Simulation summary

1. amorphous silicon oxycarbide with 9% C and no H: DD-PBE0 on r²SCAN+rVV10 cells (remark: the glass is a bond-switching model) calculated gap with tail states 8.11 eV